Calculated properties

tetragonal TaAu4 (space group I4/mmm, tetragonal); SCAN; density of states within about 0.4 eV of the Fermi energy 0.417 states/eV per atom